Task: estimate the r²SCAN+U+rVV10 shifted to the HSE06 gap result for (NH$_{4}$)$_{2}$CrF$_{6}$ (space group P$\bar{3}$m1).
Answer: ordinary refractive index at 589 nm 1.59 and n$_{c}$(589 nm) 1.58

Q: What does r²SCAN shifted to the HSE06 gap give for PdAs$_{2}$O$_{6}$ (space group P$\bar{3}$1m)?
A: The ordinary refractive index at 589 nm is 2.19 and the n$_{c}$(589 nm) is 2.28.

Task: estimate the r²SCAN+rVV10 shifted to the HSE06 gap result for C$_{10}$H$_{5}$IO$_{3}$ (space group P$\bar{1}$).
Answer: refractive index at 589 nm in a direction 4° from the b axis 1.65, refractive index at 589 nm in a direction 27° from the a axis 2.12 and refractive index at 589 nm at 26° to the c axis 2.35

Task: estimate the r²SCAN+rVV10 shifted to the HSE06 gap result for CuHgSCl (space group Pbam).
Answer: real part of the refractive index for E ∥ a at 589 nm 2.94, index of refraction for b-polarized light (589 nm) 2.70 and n$_{c}$(589 nm) 2.40

Task: estimate the r²SCAN shifted to the HSE06 gap result for In$_{2}$SiF$_{6}$ (space group P$\bar{3}$m1).
Answer: ordinary refractive index at 589 nm 1.84 and n$_{c}$(589 nm) 1.82

Q: What does r²SCAN+rVV10 shifted to the HSE06 gap give for NaBiGe$_{2}$Cl$_{8}$ (space group P$\bar{1}$)?
A: The refractive index at 589 nm in a direction 47° from the a axis is 2.08, the refractive index at 589 nm at 37° to the c axis is 2.19 and the refractive index at 589 nm in a direction 36° from the b axis is 2.21.

Task: estimate the r²SCAN shifted to the HSE06 gap result for AgCuF$_{3}$ (space group P6$_{3}$/mmc).
Answer: ordinary refractive index at 589 nm 1.74 and n$_{c}$(589 nm) 1.95

Task: estimate the r²SCAN+rVV10 shifted to the HSE06 gap result for BaCeAgS$_{3}$ (space group Cmcm).
Answer: real part of the refractive index for E ∥ a at 589 nm 2.33, index of refraction for b-polarized light (589 nm) 2.26 and n$_{c}$(589 nm) 2.30

Q: What does r²SCAN shifted to the HSE06 gap give for SrSnO$_{3}$ (space group P2$_{1}$/m)?
A: The refractive index at 589 nm at 8° to the c axis is 1.78, the index of refraction for b-polarized light (589 nm) is 1.80 and the refractive index nearly perpendicular to (100) at a wavelength of 589 nm is 1.92.

Task: estimate the r²SCAN shifted to the HSE06 gap result for Li4ZnN3H3 (space group Imm2).
Answer: real part of the refractive index for E ∥ a at 589 nm 2.01, index of refraction for b-polarized light (589 nm) 1.96 and n$_{c}$(589 nm) 1.88

Task: estimate the r²SCAN+rVV10 shifted to the HSE06 gap result for CaPb3Br8 (space group R-3m).
Answer: ordinary refractive index at 589 nm 2.22 and n$_{c}$(589 nm) 2.15

Task: estimate the r²SCAN+U shifted to the HSE06 gap result for NaPb$_{2}$VF$_{8}$ (space group P$\bar{1}$).
Answer: refractive index at 589 nm in a direction 20° from the a axis 1.64, refractive index at 589 nm in a direction 22° from the b axis 1.67 and refractive index at 589 nm at 13° to the c axis 1.68

Q: What does r²SCAN+rVV10 shifted to the HSE06 gap give for monoclinic Rb₃La₂PrTe₆ (space group C2/m, #12)?
A: The refractive index n for 589 nm light polarised normal to (001) is 2.54, the index of refraction for b-polarized light (589 nm) is 2.81 and the real part of the refractive index for E ∥ a at 589 nm is 2.81.

Q: What does r²SCAN shifted to the HSE06 gap give for Li$_{4}$NdTm$_{3}$Se$_{8}$ (space group R$\bar{3}$m)?
A: The ordinary refractive index at 589 nm is 2.70 and the n$_{c}$(589 nm) is 2.54.

Task: estimate the r²SCAN+rVV10 shifted to the HSE06 gap result for NpSe$_{2}$Br$_{2}$ (space group C2/m).
Answer: refractive index at 589 nm in a direction 13° from the b axis 2.15, refractive index at 589 nm at 47° to the c axis 2.19 and refractive index at 589 nm in a direction 28° from the a axis 2.68

Q: What does r²SCAN+rVV10 shifted to the HSE06 gap give for Cs$_{3}$La$_{3}$CeS$_{8}$ (space group R$\bar{3}$m)?
A: The ordinary refractive index at 589 nm is 2.29 and the n$_{c}$(589 nm) is 2.09.

Task: estimate the r²SCAN+rVV10 shifted to the HSE06 gap result for C$_{10}$H$_{12}$FNO$_{3}$ (space group P2$_{1}$).
Answer: refractive index n at 589 nm for polarisation normal to (100) 1.65, index of refraction for b-polarized light (589 nm) 1.67 and n$_{c}$(589 nm) 1.76

Q: What does r²SCAN shifted to the HSE06 gap give for SrPd$_{4}$O$_{8}$ (space group R$\bar{3}$m)?
A: The ordinary refractive index at 589 nm is 2.88 and the n$_{c}$(589 nm) is 2.24.

Task: estimate the r²SCAN shifted to the HSE06 gap result for SrLaAlS$_{4}$ (space group P2$_{1}$/m).
Answer: index of refraction for b-polarized light (589 nm) 2.34, refractive index at 589 nm at 44° to the c axis 2.36 and refractive index at 589 nm in a direction 27° from the a axis 2.38

Q: What does r²SCAN+rVV10 shifted to the HSE06 gap give for Tl$_{2}$ZnBr$_{4}$ (space group P2$_{1}$/m)?
A: The index of refraction for b-polarized light (589 nm) is 2.11, the refractive index nearly perpendicular to (100) at a wavelength of 589 nm is 2.15 and the refractive index at 589 nm at 6° to the c axis is 2.21.

Task: estimate the r²SCAN shifted to the HSE06 gap result for Tl$_{2}$RuW$_{3}$O$_{12}$ (space group C2/m).
Answer: index of refraction for b-polarized light (589 nm) 2.46, refractive index at 589 nm in a direction 46° from the a axis 2.53 and refractive index at 589 nm at 11° to the c axis 2.80

Q: What does r²SCAN+rVV10 shifted to the HSE06 gap give for InGeF3 (space group Cm)?
A: The index of refraction for b-polarized light (589 nm) is 1.86, the refractive index at 589 nm in a direction 27° from the a axis is 1.91 and the refractive index at 589 nm at 24° to the c axis is 1.97.

Q: What does r²SCAN shifted to the HSE06 gap give for Ba$_{3}$SrPu$_{2}$O$_{9}$ (space group C2/m)?
A: The refractive index nearly perpendicular to (100) at a wavelength of 589 nm is 2.10, the refractive index at 589 nm at 3° to the c axis is 2.10 and the index of refraction for b-polarized light (589 nm) is 2.12.

Task: estimate the r²SCAN shifted to the HSE06 gap result for Ba$_{3}$InGa$_{2}$O$_{8}$ (space group C2/m).
Answer: index of refraction for b-polarized light (589 nm) 1.88, refractive index at 589 nm at 6° to the c axis 1.97 and refractive index nearly perpendicular to (100) at a wavelength of 589 nm 2.21

Q: What does r²SCAN+rVV10 shifted to the HSE06 gap give for SrAgSb (space group P6$_{3}$/mmc)?
A: The ordinary refractive index at 589 nm is 4.54 and the n$_{c}$(589 nm) is 4.32.

Q: What does r²SCAN+U+rVV10 shifted to the HSE06 gap give for NaHgMnCl6 (space group C2/c)?
A: The refractive index at 589 nm in a direction 31° from the a axis is 1.86, the refractive index at 589 nm at 36° to the c axis is 2.60 and the refractive index at 589 nm in a direction 10° from the b axis is 2.81.

Q: What does r²SCAN+rVV10 shifted to the HSE06 gap give for C$_{16}$H$_{10}$CoN$_{12}$ (space group C2/m)?
A: The index of refraction for b-polarized light (589 nm) is 1.69, the refractive index at 589 nm in a direction 35° from the a axis is 1.72 and the refractive index at 589 nm at 10° to the c axis is 1.82.

Task: estimate the r²SCAN+rVV10 shifted to the HSE06 gap result for KErTe$_{4}$ (space group P4/nbm).
Answer: ordinary refractive index at 589 nm 5.05 and n$_{c}$(589 nm) 2.59

Task: estimate the r²SCAN shifted to the HSE06 gap result for KNa$_{3}$Ag$_{2}$As$_{2}$ (space group Pm).
Answer: index of refraction for b-polarized light (589 nm) 3.91, refractive index at 589 nm at 35° to the c axis 3.10 and refractive index at 589 nm in a direction 46° from the a axis 4.18

Q: What does r²SCAN shifted to the HSE06 gap give for ScRuH$_{3}$ (space group Cmc2$_{1}$)?
A: The real part of the refractive index for E ∥ a at 589 nm is 4.25, the index of refraction for b-polarized light (589 nm) is 4.36 and the n$_{c}$(589 nm) is 4.35.

Task: estimate the r²SCAN shifted to the HSE06 gap result for BaLaON (space group R3m).
Answer: ordinary refractive index at 589 nm 2.69 and n$_{c}$(589 nm) 2.49

Q: What does r²SCAN shifted to the HSE06 gap give for ScVO$_{4}$ (space group P2$_{1}$/c)?
A: The refractive index at 589 nm in a direction 7° from the a axis is 2.85, the index of refraction for b-polarized light (589 nm) is 2.93 and the n (λ = 589 nm, E nearly ⊥ ab) is 3.22.